Simulation summary

monoclinic HfO$_2$ in No. 14, pair made of Ba replacing Hf and a Cu interstitial defect (Ba$_{Hf}$–Cu$_{i}$), charge -1, atom: Ba with 7 O at 2.36 to 2.62 Å and 1 Cu at 3.00 Å, part of the defect by HSE06 ΔSCF on r²SCAN geometries (remark: such values missed their lab check, which had only other elements) -> Ba 3d BE shift referenced to the barium-on-hafnium defect with charge -2 0.31 eV